Relaxed structures from a DFT study of the step CoCp(CO)2 → Co(C5H5)(CO)* + CO* on bare Rh(111)

They can include metastable forms, forms that only their symmetry keeps from distorting, and reference structures, such as a clean host or a free molecule. Many lattices were held, and may come from another functional. Learned potentials proposed many of the starting structures, and made any amorphous part.

A slab (7 C, 1 Co, 5 H, 2 O and 64 Rh atoms), relaxed in r2SCAN+rVV10 with the first 32 atoms held:
79
Lattice="10.7142 0 0 -5.3571 9.2788 0 0 0 21" pbc="T T F"
Rh 0 1.546 4.75
Rh 2.679 1.546 4.75
Rh 5.357 1.546 4.75
Rh 8.036 1.546 4.75
Rh -1.339 3.866 4.75
Rh 1.339 3.866 4.75
Rh 4.018 3.866 4.75
Rh 6.696 3.866 4.75
Rh -2.679 6.186 4.75
Rh 0 6.186 4.75
Rh 2.679 6.186 4.75
Rh 5.357 6.186 4.75
Rh -4.018 8.506 4.75
Rh -1.339 8.506 4.75
Rh 1.339 8.506 4.75
Rh 4.018 8.506 4.75
Rh 1.339 0.773 6.937
Rh 4.018 0.773 6.937
Rh 6.696 0.773 6.937
Rh 9.375 0.773 6.937
Rh 0 3.093 6.937
Rh 2.679 3.093 6.937
Rh 5.357 3.093 6.937
Rh 8.036 3.093 6.937
Rh -1.339 5.413 6.937
Rh 1.339 5.413 6.937
Rh 4.018 5.413 6.937
Rh 6.696 5.413 6.937
Rh -2.679 7.732 6.937
Rh 0 7.732 6.937
Rh 2.679 7.732 6.937
Rh 5.357 7.732 6.937
Rh 2.679 0.013 9.091
Rh 5.344 0.009 9.094
Rh 1.329 2.326 9.072
Rh 4.01 2.315 9.094
Rh 6.676 2.315 9.109
Rh 9.363 2.321 9.085
Rh -0.005 4.648 9.09
Rh 2.686 4.643 9.092
Rh 5.351 4.635 9.105
Rh 8.026 4.647 9.092
Rh -4.015 6.954 9.094
Rh -1.342 6.973 9.11
Rh 1.342 6.97 9.106
Rh 4.017 6.952 9.086
Rh 2.665 9.275 9.108
Rh 5.359 9.273 9.094
Rh -0.006 1.554 11.238
Rh 2.634 1.568 11.248
Rh 8.053 1.557 11.246
Rh 1.334 3.861 11.241
Rh -0.002 6.164 11.244
Rh 2.66 6.18 11.24
Rh 4.046 8.507 11.246
Rh 6.737 3.846 11.335
Rh -1.338 3.867 11.25
Rh -2.651 6.203 11.251
Rh 5.359 6.22 11.332
Rh -4.025 8.502 11.267
Rh 1.405 8.471 11.294
Rh 5.354 1.542 11.37
Rh 3.992 3.858 11.352
Rh -1.37 8.49 11.379
C 5.384 4.659 12.666
C 5.249 0.048 12.839
Co 3.72 0.93 13.297
O 0.854 8.777 13.387
O 5.384 4.657 13.857
H 1.026 1.63 13.976
H 2.973 3.481 14.266
C 2.014 1.457 14.379
C 3.039 2.437 14.538
C 2.531 0.204 14.821
H -3.343 8.534 14.782
C 4.183 1.793 15.097
C 3.865 0.416 15.28
H 5.134 2.267 15.292
H -0.817 8.931 15.635

A slab (7 C, 1 Co, 5 H, 2 O and 64 Rh atoms), relaxed in rev-vdW-DF2 with the first 32 atoms held:
79
Lattice="10.7142 0 0 -5.3571 9.2788 0 0 0 21" pbc="T T F"
Rh 0 1.546 4.75
Rh 2.679 1.546 4.75
Rh 5.357 1.546 4.75
Rh 8.036 1.546 4.75
Rh -1.339 3.866 4.75
Rh 1.339 3.866 4.75
Rh 4.018 3.866 4.75
Rh 6.696 3.866 4.75
Rh -2.679 6.186 4.75
Rh 0 6.186 4.75
Rh 2.679 6.186 4.75
Rh 5.357 6.186 4.75
Rh -4.018 8.506 4.75
Rh -1.339 8.506 4.75
Rh 1.339 8.506 4.75
Rh 4.018 8.506 4.75
Rh 1.339 0.773 6.937
Rh 4.018 0.773 6.937
Rh 6.696 0.773 6.937
Rh 9.375 0.773 6.937
Rh 0 3.093 6.937
Rh 2.679 3.093 6.937
Rh 5.357 3.093 6.937
Rh 8.036 3.093 6.937
Rh -1.339 5.413 6.937
Rh 1.339 5.413 6.937
Rh 4.018 5.413 6.937
Rh 6.696 5.413 6.937
Rh -2.679 7.732 6.937
Rh 0 7.732 6.937
Rh 2.679 7.732 6.937
Rh 5.357 7.732 6.937
Rh 2.676 0.013 9.104
Rh 5.344 0.009 9.109
Rh 1.327 2.328 9.084
Rh 4.008 2.318 9.11
Rh 6.675 2.316 9.123
Rh 9.363 2.322 9.096
Rh -0.006 4.648 9.099
Rh 2.685 4.642 9.104
Rh 5.351 4.637 9.115
Rh 8.025 4.646 9.104
Rh -1.343 6.974 9.12
Rh 1.34 6.97 9.115
Rh 4.017 6.954 9.099
Rh 6.697 6.955 9.107
Rh 2.665 9.277 9.117
Rh 5.358 9.275 9.104
Rh -0.007 1.555 11.257
Rh 2.632 1.569 11.265
Rh 8.052 1.557 11.262
Rh -1.338 3.868 11.268
Rh 1.333 3.863 11.261
Rh -2.653 6.201 11.268
Rh -0.001 6.167 11.261
Rh 2.663 6.18 11.259
Rh 5.358 6.217 11.349
Rh -4.023 8.503 11.285
Rh 1.403 8.474 11.307
Rh 4.045 8.506 11.264
Rh 5.354 1.543 11.388
Rh 6.734 3.848 11.352
Rh 3.996 3.858 11.367
Rh -1.366 8.49 11.392
C 5.387 4.659 12.705
C 5.258 0.043 12.87
Co 3.713 0.917 13.324
O 0.868 8.771 13.425
O 5.388 4.661 13.903
H 1 1.599 14.017
H 2.947 3.47 14.326
C 1.998 1.427 14.42
C 3.021 2.415 14.587
H -3.353 8.49 14.815
C 2.522 0.169 14.856
C 4.173 1.77 15.143
C 3.86 0.385 15.316
H 5.128 2.252 15.349
H -0.813 8.895 15.671

A slab (7 C, 1 Co, 5 H, 2 O and 64 Rh atoms), relaxed in PBEsol with the first 32 atoms held:
79
Lattice="10.7142 0 0 -5.3571 9.2788 0 0 0 21" pbc="T T F"
Rh 0 1.546 4.75
Rh 2.679 1.546 4.75
Rh 5.357 1.546 4.75
Rh 8.036 1.546 4.75
Rh -1.339 3.866 4.75
Rh 1.339 3.866 4.75
Rh 4.018 3.866 4.75
Rh 6.696 3.866 4.75
Rh -2.679 6.186 4.75
Rh 0 6.186 4.75
Rh 2.679 6.186 4.75
Rh 5.357 6.186 4.75
Rh -4.018 8.506 4.75
Rh -1.339 8.506 4.75
Rh 1.339 8.506 4.75
Rh 4.018 8.506 4.75
Rh 1.339 0.773 6.937
Rh 4.018 0.773 6.937
Rh 6.696 0.773 6.937
Rh 9.375 0.773 6.937
Rh 0 3.093 6.937
Rh 2.679 3.093 6.937
Rh 5.357 3.093 6.937
Rh 8.036 3.093 6.937
Rh -1.339 5.413 6.937
Rh 1.339 5.413 6.937
Rh 4.018 5.413 6.937
Rh 6.696 5.413 6.937
Rh -2.679 7.732 6.937
Rh 0 7.732 6.937
Rh 2.679 7.732 6.937
Rh 5.357 7.732 6.937
Rh 2.677 0.015 9.075
Rh 5.345 0.008 9.077
Rh 1.328 2.327 9.055
Rh 4.008 2.314 9.077
Rh 6.676 2.314 9.089
Rh 9.363 2.321 9.066
Rh -0.005 4.648 9.069
Rh 2.685 4.644 9.073
Rh 5.351 4.636 9.081
Rh 8.025 4.647 9.073
Rh -4.016 6.954 9.076
Rh -1.341 6.973 9.088
Rh 1.341 6.973 9.087
Rh 4.015 6.953 9.07
Rh 2.664 9.275 9.089
Rh 5.357 9.274 9.074
Rh -0.008 1.556 11.199
Rh 2.629 1.571 11.213
Rh 8.058 1.559 11.204
Rh -1.338 3.866 11.208
Rh 1.333 3.863 11.201
Rh -2.651 6.2 11.208
Rh -0.002 6.16 11.201
Rh 2.659 6.178 11.202
Rh -4.024 8.502 11.224
Rh 4.047 8.505 11.205
Rh 5.354 1.538 11.319
Rh 6.734 3.847 11.285
Rh 3.996 3.857 11.301
Rh 5.358 6.215 11.283
Rh -1.371 8.489 11.325
Rh 1.407 8.47 11.258
C 5.385 4.657 12.609
C 5.259 0.037 12.768
Co 3.732 0.913 13.242
O 0.871 8.759 13.322
O 5.386 4.658 13.807
H 1.033 1.582 13.916
H 2.974 3.463 14.207
C 2.034 1.416 14.321
C 3.052 2.408 14.478
H -3.304 8.481 14.724
C 2.567 0.164 14.759
C 4.209 1.773 15.028
C 3.905 0.389 15.208
H 5.163 2.263 15.225
H -0.761 8.902 15.563
